Calculated properties

DD-r2SCANH with spin-orbit coupling predicts that CsPbTaO4 [Cm] has a computed electronic band gap of 4.30 eV.
HSE06 gives monoclinic LiIrF4 (lithium iridium fluoride) [P21/c] a computed electronic band gap of 3.32 eV.
HSE06 predicts that Tl2PbHfS4 [P2/m] has a computed electronic band gap of 0.62 eV.
HSE06 predicts that monoclinic Li7N2Cl [C2/m] has a computed electronic band gap of 2.24 eV.
PBE gives monoclinic FeF2 (iron fluoride) [Cm] a computed electronic band gap of 0.22 eV.
PBE gives cubic NbNiB (niobium nickel boride) [F-43m] a computed electronic band gap of 0.00 eV.
HSE06 with spin-orbit coupling gives hexagonal KPbSb (potassium lead antimonide) [P63mc] a computed electronic band gap of 0.25 eV.
HSE06 gives Ba2PbCeO6 [I4/m] a computed electronic band gap of 3.74 eV.